Calculated properties

r²SCAN run on O solute diffusion in the bcc Ta lattice (remark: this method missed its lab check) finished: energy difference between substitutional O and the most stable state of O there = 2.17 eV, energy of interstitial O above the most favourable O configuration there = 0.00 eV
r²SCAN run on migration of O atoms along the symmetric Σ7 [-111] tilt grain boundary on the (321) plane in fcc Cu (remark: this method missed its lab check) finished: energy difference between substitutional O and the most stable state of O there = 0.12 eV, energy of interstitial O above the most favourable O configuration there = 0.00 eV
GGA-PBEsol run on O diffusion along the Σ13 (510)[001] symmetric tilt grain boundary in bcc W (remark: the same calculation in r2SCAN missed its lab check) finished: energy difference between substitutional O and the most stable state of O there = 1.92 eV, energy of interstitial O above the most favourable O configuration there = 0.00 eV